formula & system & method & remark & log10 of the lowest-barrier reaction rate (per second) from two H on metals to H$_{2}$ at 100 °C in charge state 0 & log10 of the lowest-barrier reaction rate (per second) from two H on metals to H$_{2}$ at 250 °C in charge state 0 & log10 of the lowest-barrier reaction rate (per second) from two H on metals to H$_{2}$ at 400 °C in charge state 0 \\
\hline
an O vacancy holding two H in amorphous InGaZnO4 (cooled at 270 K/ps) & mean over sites & DD-PBE0 + transition-state theory with r2SCAN prefactors & a learned potential made the glass; not checked against measurements; in r2SCAN it would probably ionise first at some sites; a larger cell would probably lower r2SCAN's barrier at some sites & -8.6 & -2.2 & 1.3 \\